First-principles data

Formula  Space group  Case  Theory  Remark  Result
InP  F-43m  S on P's site at the perfect screw dislocation, Burgers vector 1/2⟨110⟩, line along ⟨110⟩, core structure: glide set, reconstructed with a double period, one defect per 16.7 Å of line  HSE06 on r2SCAN geometries  the same calculation in r2SCAN missed its lab check in Si; the core shifts or is rebuilt, so it depends on the defects' spacing  defect–dislocation binding energy for q = +1, positive for attraction 0.42 eV
reaction Hf(N(CH3)2)2(NH2)(Cp)* → Hf(N(CH3)2)2Cp(NH)* + H* on Hf/N-terminated HfN(100)  -  -  rev-vdW-DF2  the barrier may be too low, as DFT didn't follow the whole path  length of the breaking N-H bond in the transition state 1.33 Å; transition-state imaginary-mode wavenumber with immobile slab atoms, sign dropped 1369 cm-1; net atomic Bader charges summed over the adsorbate in the transition state -1.04 e; ZPE difference between transition state and initial state -0.17 eV